DFT results

crystal & system & method & remark & C_Q (e²qQ/h) of ¹⁷O [MHz] & electric field gradient asymmetry parameter \\
\hline
amorphous In-Ga-Zn oxide (In:Ga:Zn = 2:1:2) & O atom (bonded to 3 In; 3.83 Å from the defect) at interstitial H (charge -1; as a hydroxyl; nearest metals Zn at 2.4 Å, Ga at 2.5 Å, Ga at 2.6 Å, In at 2.8 Å and Ga at 2.8 Å) & r²SCAN & such values missed their lab check; a learned potential made the glass; the structure isn't a minimum in HSE06; it may ionize in a larger cell; metals trap two of the electrons, and in HSE06 such forms are almost never as stable as charge +1; includes a lasting rearrangement of the glass & 4.21 & 0.64 \\